Simulation summary

## a C vacancy near the interface of SiO2 on 4H-SiC(11-20), 3.8 Å into the 4H-SiC from interface 1, at a site bonded to 4 Si
HSE results
remark: one site in one model; this method missed its lab check
vertical charge transition level (charge +1 to 0) above the valence-band maximum of 4H-SiC: 2.38 eV
relaxation energy after the vertical transition from charge +1 to 0: 0.72 eV
vertical charge transition level (charge 0 to +1) above the valence-band maximum of 4H-SiC: 0.90 eV
relaxation energy after the vertical transition from charge 0 to +1: 0.76 eV
configuration-coordinate difference ΔQ between the +1 and 0 charge states: 2.2 amu^½ Å